Simulation summary

Formula	Symmetry	System	Theory	Result
Al₂CuNiRu₂	P4mm	at 10 gigapascals	r2SCAN	mean density of states in a window of roughly ±0.4 eV centred on EF 0.779 states/eV per atom
Co₆Si₅Ti	Cmmm	-	r2SCAN	formation energy from the elements -0.45 eV atom⁻¹